DFT results

Ag2ZnCl4 (Aem2) / GFN1-xTB (tight binding) / Γ-point frequency of the computational cell's topmost phonon branch 271.7 cm-1 / energy relative to the I-4 ordering 31.29 meV per atom
TaW2S2Se4 (P3m1), at 2 GPa / LDA / near-Fermi-level density of states (DOS, window half-width ≈ 0.2 eV) 0.308 states/eV per atom
BaSrGe4 (P2/m, #10) / LDA (remark: doubtful: it includes the strain energy of another functional's geometry) / ΔEf -0.6 eV per atom
Cu2CaSiSSe3 (Cm, #8) / r2SCAN / electron effective mass m* 0.24 m_e
Ti8C2N3 (C2/m, #12), 6 GPa / LAK / near-Fermi-level density of states (DOS, window half-width ≈ 0.4 eV) 0.485 states/eV per atom
Hf5TaVC3 (P3m1, #156), 3 GPa / PBEsol / cell volume per atom 15 Å^3/atom
Fe3Co2Ni (C2/m), at 9 GPa / r2SCAN / magnetization M 2.0 μB/atom
GdAg2In (Fm-3m, #225) / HISS / calculated band gap 0.0 eV